- KNaLaNbO5 in P4/nmm, Mg on Na's site, in the growth that favours it most: r²SCAN with HSE06 band edges (remark: further charges may be stable) formation energy with the Fermi level at midgap -0.86 eV
- Bi3Ga5O12 in Ia-3d, interstitial O, in the growth that favours it most: r²SCAN with HSE06 band edges (remark: further charges may be stable) formation energy with the Fermi level at midgap 1.56 eV